Simulation summary

| Compound | System | Method | Remark | Length of the new O-Hf bond in the product [Å] |
|---|---|---|---|---|
| a-HfO2 slab with 6.7 surface OH per nm² | reaction C8H18O3P* + H2O → OctPO3H2 + OH* at a full inhibitor layer of octylphosphonic acid (bound by OctPO3H2 + OH* → PC8H17O3* + H* + H2O; 5.0 per nm²), slab cell with a surface area of 1.19 nm² | r2SCAN+rVV10 | one patch of a glass that a learned potential made; other bonds change too | 2.11 |